{"compound": "UNiGa", "space_group": "P-62m", "method": "DFT-r2SCAN", "maximum local magnetic moment [μ_B]": 1.95, "magnetization [T]": 0.00, "absolute DOS spin polarization at EF [%]": 0.00, "energetic preference for ferromagnetism over the lowest-lying alternative ordering [meV per magnetic atom]": -6, "expt.": "saturation moment per atom 0.433 μB (single crystal, along c)"}
{"compound": "Mn2Fe3Ge (0001)", "space_group": "P63/mmc", "method": "DFT-r2SCAN", "specific surface energy [J m⁻²]": 1.98}
{"compound": "Zr2Zn3Ga (11-20)", "space_group": "R-3m", "method": "DFT-r2SCAN", "vacuum work function [eV]": 4.17}
{"compound": "Ag2CuPO4", "space_group": "P1", "system": "Cr on Cu's site", "method": "r2SCAN, against HSE06's band edges", "donor CTL below the CB minimum [eV]": 0.29, "depth of the defect's deepest level from the nearer band edge [eV]": 0.68, "defect PL peak position [eV]": 0.36, "classical carrier capture barrier ΔEb [eV]": 0.06}
{"compound": "ScNbNi2Sn2 (01-12)", "space_group": "R3m", "method": "r2SCAN+rVV10", "remark": "from the mean of two faces 0.8 eV apart; about 0.5 eV more on a face of like energy; a learned potential puts a cut that couldn't be used 0.22 J/m² lower", "EA (semi-local DFT) [eV]": 3.43, "ionization potential (semilocal DFT) [eV]": 3.97}
{"compound": "Ga4SnO8", "space_group": "C2/m", "system": "(20-1) surface", "method": "HSE06, as a correction to r2SCAN+rVV10", "HSE06 ionization potential [eV]": 9.90, "HSE06 electron affinity of the most stable surface [eV]": 5.79}
{"compound": "Na8Si7O18 (11-20)", "space_group": "R-3m", "method": "DFT-r2SCAN", "specific surface energy [J m⁻²]": 1.05}
{"compound": "Nb5Ge3B", "space_group": "P63/mcm", "method": "DFT-r2SCAN", "B0 [GPa]": 199}
{"compound": "InGaGeS", "space_group": "I212121", "system": "(102) surface", "method": "DFT-r2SCAN", "specific surface energy [J m⁻²]": 0.59}
{"compound": "CrHf15O32", "space_group": "Cm", "method": "DFT-r2SCAN", "computed VBM–CBM gap [eV]": 1.47}
{"compound": "MnFe3Al4", "space_group": "P4/mmm", "system": "(104) surface", "method": "RPBE", "E_ads(C) from RPBE [eV]": 2.29}
{"compound": "MgZnS2", "space_group": "Pna21", "method": "DFT-r2SCAN", "crystallographic density Dx [g/cm3]": 3.02, "energy relative to competing phases [meV per atom]": 23, "energy of cohesion [eV per atom]": 3.58}